Simulation summary

Task: estimate the RPBE result for Pt3Ni3Pb2 (space group No. 115).
Answer: cell volume per atom 16.3 Å³/atom

Q: What does PBE0@PBE give for Cd2ZnCl6 (space group No. 164)?
A: The calculated minimum vertical band gap is 5.760 eV.